[GGA-PBE] ordered PbS0.2Te0.8 (I4/mmm), (001) biaxial strain, ε = -1.5%: lattice parameter along the a axis = 4.514 Å, lattice parameter c = 32.35 Å, ρ = 7.953 g/cc, average nearest-neighbor distance = 3.133 Å, shortest bond length from Pb to its first coordination sphere = 2.983 Å, longest Pb bond length in the first coordination shell = 3.389 Å
[GGA-PBEsol] Ba4BiAsSb2O12 (I4/mmm), +2% uniaxial deformation along [001]: lattice parameter along the a axis = 5.880 Å, lattice parameter c = 17.24 Å, ρ = 7.070 g/cc, average nearest-neighbor distance = 2.185 Å, shortest bond length from Ba to its first coordination sphere = 2.945 Å, longest Ba bond length in the first coordination shell = 3.036 Å
[GGA-PBEsol] Ga7N2P3As2 (Imm2): lattice parameter along the a axis = 3.716 Å, unit-cell edge length b = 3.717 Å, lattice parameter c = 36.32 Å, ρ = 5.025 g/cc, average nearest-neighbor distance = 2.230 Å
[r2SCAN meta-GGA] Ca4SnPbO8 (P2/m), (100) biaxial strain, ε = -3%: lattice parameter along the a axis = 5.916 Å, unit-cell edge length b = 3.233 Å, lattice parameter c = 9.479 Å, ρ = 5.626 g/cc, average nearest-neighbor distance = 2.172 Å, shortest bond length from O to its first coordination sphere = 2.016 Å
[GGA-PBEsol] In2CTe (R3m), -2% biaxial strain in the (0001) plane: lattice parameter along the a axis = 3.868 Å, lattice parameter c = 21.89 Å, ρ = 6.484 g/cc, average nearest-neighbor distance = 2.347 Å, shortest bond length from In to its first coordination sphere = 2.170 Å, longest In bond length in the first coordination shell = 2.262 Å
[GGA-PBEsol] CdZnO2 (P-4m2), +2.4% biaxial strain in the (001) plane: lattice parameter along the a axis = 3.447 Å, lattice parameter c = 4.715 Å, ρ = 6.220 g/cc, average nearest-neighbor distance = 2.043 Å, shortest bond length from O to its first coordination sphere = 1.994 Å, longest O bond length in the first coordination shell = 2.192 Å
[GGA-PBEsol] Co2Ag3Cu (P2/m), at 1.5 GPa: lattice parameter along the a axis = 4.738 Å, unit-cell edge length b = 2.647 Å, lattice parameter c = 6.588 Å, ρ = 10.17 g/cc, average nearest-neighbor distance = 2.566 Å, shortest bond length from Co to its first coordination sphere = 2.440 Å
[r2SCAN meta-GGA] ordered Si0.5Sn0.5 (Cm), (001) biaxial strain, ε = -1.5%: lattice parameter along the a axis = 13.83 Å, unit-cell edge length b = 4.147 Å, lattice parameter c = 6.069 Å, ρ = 4.625 g/cc, average nearest-neighbor distance = 2.475 Å, shortest bond length from Si to its first coordination sphere = 2.334 Å
[GGA-PBEsol] ordered GeS0.5Se0.5, two-dimensional crystal, uniaxially strained by +2% along a shortest lattice vector: lattice parameter along the a axis = 3.925 Å, unit-cell edge length b = 3.978 Å, average nearest-neighbor distance = 2.438 Å, vertical height h between the lowest and highest atoms = 2.494 Å, shortest bond length from Se to its first coordination sphere = 2.509 Å, longest Se bond length in the first coordination shell = 2.666 Å
[r2SCAN meta-GGA] ZrTa3Nb4N8 (P3m1), (0001) biaxial strain, ε = -1%: lattice parameter along the a axis = 2.954 Å, lattice parameter c = 22.51 Å, ρ = 10.91 g/cc, average nearest-neighbor distance = 2.198 Å, shortest bond length from Nb to its first coordination sphere = 2.167 Å, longest Nb bond length in the first coordination shell = 2.222 Å
[GGA-PBE] GaAlO3 (Cm), (001) biaxial strain, ε = -2%: lattice parameter along the a axis = 11.98 Å, unit-cell edge length b = 2.951 Å, lattice parameter c = 5.838 Å, ρ = 4.791 g/cc, average nearest-neighbor distance = 1.833 Å, shortest bond length from O to its first coordination sphere = 1.779 Å
[GGA-PBEsol] CoCu3Al5 (P2/m): lattice parameter along the a axis = 4.961 Å, unit-cell edge length b = 4.047 Å, lattice parameter c = 6.798 Å, ρ = 4.681 g/cc, average nearest-neighbor distance = 2.383 Å, β angle of the conventional unit cell = 92.16 degrees